Simulation summary

[MACE-MPA-0 (machine-learned potential)] Mn3Al (space group No. 225) (remark: not the ground state): energy of formation = -0.13 eV per atom
[PBEsol] ordered Cd0.6Zn0.4S (space group No. 8), (010) facet, 4.0 Å thin film (remark: doubtful: it includes the strain energy of another functional's geometry): surface energy = 0.45 J/m²
[r2SCAN] Mo2SSe3 (space group Imm2), neutral Mo vacancy (next to 2 S and 4 Se), 24-atom cell, from the pure elements (remark: doubtful: it includes the strain energy of another functional's geometry): defect formation energy = 6.02 eV
[LDA] BiSbSeTe2 (space group No. 160), 2D sheet, 2 monolayers: theoretical band gap = 0.36 eV
[r²SCAN+D3(BJ)] chalcopyrite AgGaTe2, (110) facet, 4.5 Å thin film (remark: doubtful: it includes the strain energy of another functional's geometry): surface energy = 0.37 J/m²
[PBE0] Sn2SbBr (space group R-3m): theoretical band gap = 0.64 eV
[PBE] ordered Sc0.25In0.5Al0.25N (space group No. 111), Si incorporated on the Al sublattice, substitution level 1/4: theoretical widest gap near the Fermi level = 1.267 eV, theoretical gap between filled and empty levels = 0.000 eV
[PBE] CoFe (space group No. 74), (001) facet, 7.9 Å thin film: work function = 4.66 eV
[EAM (force field)] FePtNi2 (space group No. 47): shear modulus (Hill average) = 56.68 GPa, Young's modulus (Hill average) = 154.5 GPa, Poisson's ratio (Hill average) = 0.363, longitudinal speed of sound in a polycrystal = 4.457 km/s, transverse speed of sound in a polycrystal = 2.068 km/s, elastic Debye temperature = 306.9 K
[LDA] Mg2Cu (space group No. 70), (010) facet, 4.5 Å thin film: theoretical band gap = 0.00 eV [measured: bulk Mg2Cu (Fddd): band gap 0 eV (metallic, no gap)]
[PBE] CaCdC2O6 (space group No. 148) (remark: doubtful: it includes the strain energy of another functional's geometry): energy of mixing from CaCO3 and CdCO3 in the R-3c structure = -0.808 meV/atom
[PBEsol0] SnC (space group No. 186), vanadium incorporated on the Sn sublattice (site 2 of 2), 6.25% V-doped, under +0.8% (0001) epitaxial strain: theoretical gap between filled and empty levels = 0.000 eV, net spin moment of the cell = 1 μB, largest spin moment on one atom = 0.887 μB